According to rev-vdW-DF2//r2SCAN+rVV10, the reaction MoCl4* + H2 → MoHCl3* + HCl on β-Si3N4(0001) with 6.0 OH and 6.0 NH per nm², carrying the product of O-H* + MoCl5 → O-MoCl4* + HCl (1.50 nm² periodic slab model) (remark: not checked against measurements; the precursor's own reaction is doubtful; the slab has a lower form) has an activation energy Ea referenced to the adsorbed state of 1.03 eV, an apparent barrier (transition state vs. separated reactants) of 1.00 eV, a ΔE_rxn (separated reactants → adsorbed products) of 0.67 eV, a reaction energy to the fully separated products, referenced to the separated reactants of 0.99 eV and a byproduct desorption energy, E_des of 0.32 eV.